DFT results

ωB97X-V gives the post-reaction complex of the ligand exchange WHBr4 + AlH3 → WH2Br3 + AlH2Br in the gas phase (S = 1/2) a d(W–Al) of the additional bond between the reactants of 2.89 Å, a Mayer bond order of the additional W–Al bond between the two reactants of 0.33, a d(W–H) of the additional bond between the reactants of 1.77 Å, a Mayer bond order of the additional W–H bond between the two reactants of 0.57, a d(Br–Al) of the additional bond between the reactants of 2.41 Å and a Mayer bond order of the additional Br–Al bond between the two reactants of 0.72.